DFT results

crystal  symmetry  case  method  remark  result
CaIn2PbCl6  R3, rhombohedral  neutral In self-interstitial (In_i), supercell of 30 atoms  HSE06 hybrid DFT  -  calculated E_LUMO − E_HOMO 0.664 eV; net spin magnetic moment per cell 0.997 μB; maximum spin magnetic moment on a single atom 0.184 μB
A15 V3Si  -  -  vdW-DF-cx  -  electronic density of states near the Fermi level (within about 0.4 eV) 1.262 states/eV per atom
(0 0 1)-oriented MnCo8 surface  I4/mmm, tetragonal  film 6.9 angstroms in thickness  HSE06 hybrid DFT  doubtful: the cells may be in different spin or electronic states, so their differences needn't come from the stated change  WF 4.02 eV
LaRu2Ge2  I4/mmm, tetragonal  -  TM  -  calculated band gap 0.00 eV
Na2ThF6  P321, trigonal  neutral Na monovacancy (VNa), 27-atom cell, μ_i = μ_i(pure element)  SevenNet-0 (machine-learned potential)  -  formation energy E_f 5.23 eV
Y4Cd4AlGa3  Imm2, orthorhombic  -  r2SCAN meta-GGA  -  E_f -0.53 eV atom⁻¹
Cs2MnSnTe4  P-1  Bi substituting for Mn, 1 in 4  PBE0  doubtful: the moment doesn't fit the electron count, so bands are partly filled on this k-mesh  calculated largest gap near E_F 1.375 eV; calculated E_LUMO − E_HOMO 0.000 eV; net spin magnetic moment per cell 15 μB; maximum spin magnetic moment on a single atom 4.480 μB
YPd3Au4  Immm, orthorhombic  -  PET-OMat-S (machine-learned potential)  -  lowest Γ-point phonon frequency excluding acoustic modes (imaginary reported as negative) 59.64 cm⁻¹